Computed values

Formula & System & Theory & Remark & Result \\
\hline
interstitial Cl in amorphous Ga-Zn oxide (Ga:Zn = 5:1) & Fermi level at the conduction band minimum, against ½Cl2 & HISS & a learned potential made the glass; not checked against measurements & standard deviation over sites of the formation energy (charge -1) 0.29 eV \\
V_O defect in amorphous In-Mg oxide, In/Mg = 5/1 & Fermi level at the conduction band minimum, against ½O2 & HSE06 (relaxed in HSE06) & a learned potential made the glass; not checked against measurements; some of its traps are shallow in r2SCAN, and may ionise in a larger cell & standard deviation over sites of the formation energy (charge 0) 0.39 eV \\
interstitial Cl in amorphous Ga-Zn oxide (Ga:Zn = 1:5) & Fermi level at the conduction band minimum, against ½Cl2 & HISS & a learned potential made the glass; not checked against measurements & standard deviation over sites of the formation energy (charge -1) 0.48 eV \\
interstitial O in amorphous In-Ga oxide (In:Ga = 1:2) & Fermi level at the conduction band minimum, against ½O2 & DFT-r2SCAN & a learned potential made the glass; not checked against measurements, and a related check on crystals missed & standard deviation over sites of the formation energy (charge -2) 0.28 eV \\
N on O's site in amorphous In-Ga oxide (In:Ga = 1:5) & Fermi level at the conduction band minimum, against ½N2 and ½O2 & HSE06 (relaxed in HSE06) & a learned potential made the glass; not checked against measurements, and a related check on crystals missed & standard deviation over sites of the formation energy (charge +1) 0.57 eV; standard deviation over sites of the formation energy (charge 0) 0.22 eV; standard deviation over sites of the formation energy (charge -1) 0.41 eV \\
interstitial H in amorphous In-Sc-O with an In/Sc atomic ratio of 5/1 & Fermi level at the conduction band minimum, against ½H2 & DFT-HSE06 & a learned potential made the glass; not checked against measurements; some of its traps are shallow in r2SCAN, and may ionise in a larger cell & standard deviation over sites of the formation energy (charge -1) 0.47 eV \\
O vacancy occupied by a single H atom in amorphous In-Ga-Sn-O (In:Ga:Sn = 4:1:1) & Fermi level at the conduction band minimum, against ½O2 and ½H2 & HSE06 (relaxed in HSE06) & a learned potential made the glass; not checked against measurements & standard deviation over sites of the formation energy (charge +1) 0.37 eV \\
interstitial H in amorphous Sn-Zn oxide (Sn:Zn = 1:1) & Fermi level at the conduction band minimum, against ½H2 & DFT-HSE06 & a learned potential made the glass; not checked against measurements & standard deviation over sites of the formation energy (charge +1) 0.17 eV; standard deviation over sites of the formation energy (charge -1, counting only the hydride at -1) 0.28 eV \\
an O vacancy in amorphous Ga-Zn oxide (Ga:Zn = 1:2) & Fermi level at the conduction band minimum, against ½O2 & DFT-r2SCAN & a learned potential made the glass; not checked against measurements & standard deviation over sites of the formation energy (charge +2) 0.57 eV \\
chlorine incorporated in place of oxygen in an amorphous In-Ga-O network (In-to-Ga ratio of 2 to 1) & Fermi level at the conduction band minimum, against ½Cl2 and ½O2 & HISS & a learned potential made the glass; not checked against measurements; some sites trap no further electrons & standard deviation over sites of the formation energy (charge +1) 0.33 eV \\
H substituting for O (H_O) in amorphous In$_2$O$_3$ simulated with 150-atom cells & Fermi level at the conduction band minimum, against ½O2 and ½H2 & DFT-HSE06 & a learned potential made the glass; not checked against measurements & standard deviation over sites of the formation energy (charge +1) 0.28 eV \\
H interstitial in 3:1:2 (In:Mg:Zn) amorphous In-Mg-Zn oxide & Fermi level at the conduction band minimum, against ½H2 & DFT-r2SCAN & a learned potential made the glass; not checked against measurements; some of its traps are shallow in r2SCAN, and may ionise in a larger cell & standard deviation over sites of the formation energy (charge -1) 0.42 eV \\